DFT results

## amorphous InGaZnO4, H atom (neighbours Zn at 1.80 Å (which has 3 O), Ga at 1.83 Å (4 O), In at 2.27 Å (5 O); nearest O at 2.53 and 2.53 Å) at an O vacancy holding one H (charge +1; as H on metal; the missing O was bonded to 1 In, 1 Ga and 1 Zn; nearest metals Zn at 1.9 Å, Ga at 2.0 Å, In at 2.2 Å, Ga at 2.6 Å and Ga at 2.9 Å)
r²SCAN results
remark: such values missed their lab check, which had only other elements; a learned potential made the glass
nuclear quadrupole coupling constant C_Q of ²H: 0.040 MHz
asymmetry parameter of the nuclear quadrupole interaction: 0.73